DFT results

BLYP gives a S atom occupying an O lattice site in monoclinic PNO (Cc) (substituted fraction x = 1/12) (remark: doubtful: it includes the strain energy of another functional's geometry) a substitutional energy of 3.74 eV. r2SCAN meta-GGA gives a Zn atom occupying a Mn lattice site in cubic AlFe₂Mn (Fm-3m) (substituted fraction x = 1/8) (remark: not the ground state) a lattice parameter along the a axis of 5.850 angstrom, a mean dopant–neighbour distance over the 8 closest atoms of 2.497 angstrom and a relative change in mean atomic volume of 0.439 %. r2SCAN+D3(BJ) gives the (10-11) surface of trigonal dititanium nitride (Ti₂N) (P-31m) (film 9.7 angstroms in thickness) a density of states within about 0.2 eV of the Fermi energy of 0.835 states/eV per atom. r2SCAN+SOC gives TiTa2W2Mo4 (C2/m) a density of states within about 0.2 eV of the Fermi energy of 0.547 states/eV per atom.